Task: estimate the optB88-vdW//rev-vdW-DF2 result for breakdown of CCHCHCH(C)O already adsorbed on ruthenium (10-11) into CCHCHCHO* and adsorbed C (remark: not checked against measurements).
Answer: reaction energy with each species adsorbed separately -1.09 eV

Q: What does r2SCAN+rVV10//rev-vdW-DF2 give for the elementary step MoOCl4* + B* ⟶ MoOCl3* + BCl* on B-precovered Mo(110) at 23.2 B per nm² (surface cell area 1.12 nm²) (remark: this method puts whole depositions too far uphill; an adsorbed state may be short-lived)?
A: The reaction energy with each species adsorbed separately is -1.56 eV.

Q: What does rev-vdW-DF2//r2SCAN+rVV10 give for the reaction RuCp2 → Ru(C5H5)* + C5H5* (dissociative adsorption) on bare Rh(111) surface (0.99 nm² surface cell) (remark: not checked against measurements; its electronic state is in doubt; r2SCAN+rVV10's magnetism here may be an artefact)?
A: The product energy referenced to the separated reactants is -2.41 eV and the energy of reaction from isolated reactants to product, at the best site identified is -2.74 eV.